Simulation summary

| crystal | symmetry | method | result |
|---|---|---|---|
| monoclinic Al3Au8Y3 | C2/m | DFT-r2SCAN | plasma energy 3.83 eV; vF,rms 5.20 ×10⁵ m/s; bulk resistivity × electron mean free path 18.7 ×10⁻¹⁶ Ω m²; plasma frequency along the direction where it is lowest 3.16 eV; largest intraband plasma frequency 4.67 eV; ρλ along the most favorable axis 12.7 ×10⁻¹⁶ Ω m² |
| Ag5Au6 | C2/m | DFT-r2SCAN | plasma energy 6.61 eV; vF,rms 10.7 ×10⁵ m/s; bulk resistivity × electron mean free path 12.5 ×10⁻¹⁶ Ω m²; plasma frequency along the direction where it is lowest 5.87 eV; largest intraband plasma frequency 7.30 eV; ρλ along the most favorable axis 10.3 ×10⁻¹⁶ Ω m² |
| orthorhombic ZnNiNb | Pmma | DFT-r2SCAN | plasma energy 4.17 eV; vF,rms 4.61 ×10⁵ m/s; bulk resistivity × electron mean free path 14.2 ×10⁻¹⁶ Ω m²; plasma frequency along the direction where it is lowest 1.81 eV; largest intraband plasma frequency 6.20 eV; ρλ along the most favorable axis 7.02 ×10⁻¹⁶ Ω m² |
| DyRu3B2 | P6/mmm | DFT-r2SCAN | plasma energy 4.50 eV; vF,rms 4.17 ×10⁵ m/s; bulk resistivity × electron mean free path 11.2 ×10⁻¹⁶ Ω m²; plasma frequency along the direction where it is lowest 3.97 eV; largest intraband plasma frequency 5.42 eV; ρλ along the most favorable axis 8.84 ×10⁻¹⁶ Ω m² |
| monoclinic Zn2Cu2Sc | P2_1/m | DFT-r2SCAN | plasma energy 4.10 eV; vF,rms 5.24 ×10⁵ m/s; bulk resistivity × electron mean free path 16.3 ×10⁻¹⁶ Ω m²; plasma frequency along the direction where it is lowest 3.32 eV; largest intraband plasma frequency 4.61 eV; ρλ along the most favorable axis 13.2 ×10⁻¹⁶ Ω m² |
| orthorhombic GaV2Ti | Ama2 | DFT-r2SCAN | plasma energy 1.77 eV; vF,rms 1.50 ×10⁵ m/s; bulk resistivity × electron mean free path 25.6 ×10⁻¹⁶ Ω m²; plasma frequency along the direction where it is lowest 1.66 eV; largest intraband plasma frequency 1.86 eV; ρλ along the most favorable axis 23.5 ×10⁻¹⁶ Ω m² |
| cubic Ag4BaF12 | Im-3m | DFT-r2SCAN | plasma energy 3.63 eV; vF,rms 5.27 ×10⁵ m/s; bulk resistivity × electron mean free path 20.4 ×10⁻¹⁶ Ω m² |
| hexagonal SnGa5SrBa4 | P-6m2 | DFT-r2SCAN | plasma energy 2.50 eV; vF,rms 5.34 ×10⁵ m/s; bulk resistivity × electron mean free path 47.3 ×10⁻¹⁶ Ω m²; plasma frequency along the direction where it is lowest 1.87 eV; largest intraband plasma frequency 2.76 eV; ρλ along the most favorable axis 43.3 ×10⁻¹⁶ Ω m² |